Computed values

r²SCAN run on tetragonal W3Nb5 (P4/mmm, #123) finished: lattice parameter a = 3.239 Å, unit-cell parameter c = 13.04 Å
HSE06 run on TiNiSi-type AlPdY, (001) surface, 7.7 Å thick finished: DOS within ~0.2 eV of EF = 0.623 states/eV per atom
r²SCAN run on V5Cr (Cmmm), (100) surface, 4.1 Å film finished: computed electronic band gap = 0.00 eV
r²SCAN run on tetragonal Nb5Te4 (I4/m, #87), substitutional Y on the Nb site (YNb) (7-fold site), sublattice concentration 1/15 (remark: doubtful: the cells may differ in a second way, such as a distortion that only some of them made, so their differences needn't come from the stated change) finished: energy of substitution = -2.02 eV
r²SCAN run on trigonal Zn3CdSe2Te2 (P3m1, #156), (11-20) surface, 8.4 Å thick finished: E_vac − E_CBM = 3.57 eV
r²SCAN run on rhombohedral CuSr2O2Cl (R-3m, #166), neutral O vacancy defect (VO), 24-atom supercell finished: mean outward relaxation of the nearest neighbours around the defect = -0.191 Å, displacement d_max of the most displaced host atom = 0.191 Å
PBEsol run on TaNbVN3 (P3m1) finished: reflectance at 589 nm = 47.60 %, index of refraction at 589 nm = 4.523, index of refraction at 193 nm = 2.500
r²SCAN run on tetragonal Ni2Re3Mn3Y4Si8 (I-42m, #121) finished: computed electronic band gap = 0.00 eV
r2SCAN+D3(BJ) run on monoclinic Cu2Rb3CsP2 (Pm, #6) finished: computed largest gap near EF = 1.206 eV, computed gap between the highest occupied and lowest unoccupied levels = 1.206 eV
HSE12 run on tetragonal Ga2Mg4N (I4_1/amd, #141), (110) surface, 7.5 Å thick finished: computed electronic band gap = 0.00 eV
HSE06 run on Sr3Al2Sn2 (Immm) finished: DOS within ~0.2 eV of EF = 0.246 states/eV per atom
PBEsol+DMFT run on ScRhPtSn (I-4m2) finished: largest screened d-shell local moment in the paramagnetic phase = 0.077 Bohr magnetons, highest instantaneous on-site magnetic moment of the d electrons = 1.161 Bohr magnetons, quasiparticle mass enhancement factor m*/mb = 1.047
PET-OMat-S (machine-learned potential) run on trigonal Pt2Rh3Ru5 (P3m1, #156) finished: ΔEf = 0.01 eV per atom
r²SCAN run on monoclinic Mo4W2Ta2Ti (C2/m, #12), (100) surface, 6.4 Å thick finished: workfunction = 4.32 eV
r²SCAN run on tetragonal Sn6InNi4 (I-42m, #121) finished: cell volume per atom = 19.5 Å³ per atom
HSE06 run on Rh5Sn (Cmmm), (010) surface, 17.4 Å film (remark: doubtful: it includes the strain energy of another functional's geometry) finished: E_surf = 2.51 J/m^2